DFT results

Al₃Ni₂ (space group #164), Ag diffusing by the vacancy mechanism, substitutional on the Al site, paired with an Al vacancy, chemical potentials limited by the elemental phases or spontaneous vacancy formation, competing compounds neglected | PBEsol on r2SCAN geometries (remark: the same calculation in r2SCAN missed its lab check; an upper bound; diffusion in real samples may be far faster) | diffusion activation energy at the equilibrium vacancy concentration under Ni-rich conditions: 2.75 eV | diffusion activation energy at the equilibrium vacancy concentration under Al-rich conditions: 3.79 eV